Calculated properties

compound  system  theory  remark  infrared intensity (per cell, field normal to the surface) [km/mol]
Q³ α-cristobalite SiO₂(101) surface (4.9 SiOH nm⁻²)  band of the umbrella of CH3 bonded to C (2 modes per cell) at the reacting site after the step O-H* + Hf(MeCp)2Me(OMe) → O-Hf(MeCp)2(OMe)* + CH4, cell covering 1.6 square nanometres  r²SCAN+rVV10  not checked against measurements; the product may have lower forms  1.8
Si(111), with one H on each top Si atom  band of the bend of SiH bonded to three Si (10 modes per cell) at the reacting site before the step Si-H* + Hf(NEtMe)4 → Si-Hf(NEtMe)3* + HNEtMe, 1.2 nm² cell  rev-vdW-DF2  not checked against measurements  0.0